{"compound": "tetragonal BaPdRhGe2", "space_group": "I-4m2", "system": "Au on the Pd site (AuPd), site fraction 1/5", "method": "HSE06", "energy of substitution [eV]": 1.27}
{"compound": "MgTm", "space_group": "Pm-3m", "system": "(110) surface, 5.4 Å film", "method": "PBEsol+SOC", "magnetization M [μB/atom]": 0.51}
{"compound": "tetragonal Ti2Pt", "space_group": "I4/mmm", "method": "PBEsol", "lowest optical phonon frequency at Γ (imaginary shown as negative) [1/cm]": 147.3}
{"compound": "Sc4N2Se3", "space_group": "C2/m", "system": "(010) surface, 5.5 Å film", "method": "HSE06", "computed lowest direct band-gap energy E_dir [eV]": 1.493}
{"compound": "hexagonal Sr2NiCuSb2", "space_group": "P-6m2", "system": "neutral Sb vacancy defect (VSb) (next to 3 Cu), supercell size: 24 atoms", "method": "HSE06", "remark": "doubtful", "density of states within about 0.4 eV of the Fermi energy [states/eV per atom]": 0.191}
{"compound": "TlGeVCl6", "space_group": "P312", "system": "neutral O interstitial, 27-atom cell", "method": "PBEsol+DMFT", "maximum long-time d-shell magnetic moment in the paramagnetic phase [μB]": 2.326, "largest instantaneous d-electron local moment [μB]": 2.613}
{"compound": "tetragonal Cr2CoB2", "space_group": "P4/mbm", "system": "neutral Co vacancy defect (VCo), 40-atom cell, chemical potentials of the pure elements", "method": "r²SCAN", "defect formation enthalpy ΔHf [eV]": 1.94}
{"compound": "rhombohedral Hf2Zr2Ti3N7", "space_group": "R3m", "method": "r²SCAN+SOC", "remark": "doubtful: it includes the strain energy of another functional's geometry", "ΔHf [eV/atom]": -1.89}
{"compound": "cubic TaVFe4", "space_group": "F-43m", "system": "neutral Ta on the vanadium site (Ta_V), supercell size: 24 atoms", "method": "r²SCAN", "mean radial shift ⟨Δr⟩ of the defect's first neighbours (negative if inward) [Å]": 0.018, "largest displacement magnitude among host-lattice atoms [Å]": 0.076}
{"compound": "monoclinic La3PdPtGe4", "space_group": "Cm", "method": "PBEsol", "density of states within about 0.4 eV of the Fermi energy [states/eV per atom]": 0.545, "La3Pt2Ge4–La3Pd2Ge4 mixing energy (C2/m endmembers as reference) [meV/atom]": 0.318}
{"compound": "tetragonal FePd3(100)", "space_group": "I4/mmm", "system": "film thickness 5.8 Å", "method": "PBEsol+DMFT", "maximum long-time d-shell magnetic moment in the paramagnetic phase [μB]": 3.093, "largest instantaneous d-electron local moment [μB]": 3.175}
{"compound": "monoclinic Co2Pd3Ni4(001)", "space_group": "C2/m", "system": "film thickness 11.0 Å", "method": "r²SCAN+rVV10", "workfunction [eV]": 4.88}
{"compound": "orthorhombic Al3As2Sb", "space_group": "Pmn21", "method": "PBEsol", "computed bandgap [eV]": 0.60}
{"compound": "monoclinic SrHOI", "space_group": "C2/m", "method": "vdW-DF-cx", "ΔHf [eV/atom]": -2.15}
{"compound": "Co2Ni2Cu3", "space_group": "R-3m", "method": "r²SCAN", "density of states within about 0.2 eV of the Fermi energy [states/eV per atom]": 0.736, "DOS spin polarization near EF [%]": -62.95, "highest spin magnetic moment among all atomic sites [μB]": 1.966}
{"compound": "ScRhPtSn", "space_group": "I-4m2", "method": "r²SCAN", "a-axis length [Å]": 4.208, "c-axis lattice parameter [Å]": 7.616}
{"compound": "tetragonal MgPt4PdSb", "space_group": "P4/mmm", "system": "neutral Sb on the Pd site (SbPd), supercell size: 28 atoms", "method": "HSE06", "density of states within about 0.4 eV of the Fermi energy [states/eV per atom]": 0.250}
{"compound": "Hf2TaS3Se3", "space_group": "R3", "system": "sheet, 2 layers", "method": "r²SCAN+rVV10", "remark": "doubtful", "workfunction [eV]": 5.04}
{"compound": "KH4MnO2Cl3", "space_group": "P-1", "system": "neutral He interstitial, 44-atom cell", "method": "r²SCAN", "largest displacement magnitude among host-lattice atoms [Å]": 0.386}
{"compound": "monoclinic Tl2CSe3", "space_group": "C2/c", "method": "PBEsol", "remark": "doubtful", "hole effective mass mh* harmonically averaged over directions [m_e]": 0.852}
{"compound": "bromellite (beryllium oxide)", "system": "In on the Be site (InBe), site fraction 1/18", "method": "PBEsol+D3(BJ)", "computed widest gap in the density of states around EF [eV]": 4.274, "computed energy gap between occupied and unoccupied states [eV]": 0.000, "measured": "undoped BeO (P63mc): band gap = 10.4 eV"}
{"compound": "monoclinic InGa3N2As2(010)", "space_group": "Cm", "system": "film thickness 3.6 Å", "method": "HSE03", "ionisation energy [eV]": 5.67}
{"compound": "trigonal copper gallium telluride (CuGaTe2)", "space_group": "P3m1", "system": "(11-20) slab, film thickness 4.2 Å", "method": "PET-OMat-S (machine-learned potential)", "surface energy σ [J/m2]": 0.20}
{"compound": "trigonal CrTiHfN3(11-20)", "space_group": "P3m1", "system": "film thickness 7.7 Å", "method": "HSE06", "remark": "not the ground state", "computed bandgap [eV]": 0.00}
{"compound": "orthorhombic SrAg2GeS4", "space_group": "I222", "system": "Cu on the Ag site (CuAg), site fraction 1/8", "method": "PBEsol", "energy of substitution [eV]": -0.09}
{"compound": "NaYTl2Cl6", "space_group": "R-3", "system": "(11-20) surface, 15.0 Å film", "method": "SOGGA", "ionisation energy [eV]": 6.83}
{"compound": "SrNi2Ga2", "space_group": "I4/mmm", "system": "(101) surface, 11.5 Å film", "method": "HSE06", "remark": "doubtful: it includes the strain energy of another functional's geometry", "surface energy σ [J/m2]": 0.90}
{"compound": "Sc4AgCu", "space_group": "P4/mmm", "system": "Pt substituting for Cu, 1 in 4", "method": "PBEsol", "energy of substitution [eV]": -2.13}
{"compound": "PdF4", "space_group": "I41md", "method": "HSE06", "ΔHf [eV/atom]": -1.21}
{"compound": "Pb6Te3SeBr4", "space_group": "P1", "method": "LDA", "remark": "doubtful", "hole effective mass mh* harmonically averaged over directions [m_e]": 0.455}
{"compound": "trigonal Ir2YO6", "space_group": "P-31m", "method": "HSE06", "V/N [Å3/atom]": 12.4}
{"compound": "BeAl6P2As5", "space_group": "C2", "system": "far pair", "method": "r²SCAN", "computed widest gap in the density of states around EF [eV]": 1.561, "computed energy gap between occupied and unoccupied states [eV]": 0.000}